Calculations on Fe on Ga's site next to Li on Ga's site in wurtzite GaN (P63mc) (charge 0, spin 5/2, about C1 symmetry, nucleus: Li with 4 N at 1.93 to 2.30 Å, part of the defect, 3.17 Å from the atom with the most spin) with PBEsol on HSE06 geometries (remark: the ground state is unsure; may be spin-contaminated; not a gapped ground state in this method; the sign means little, as η is near 1) yield a quadrupole coupling eQVzz/h of ⁷Li of 0.23 MHz.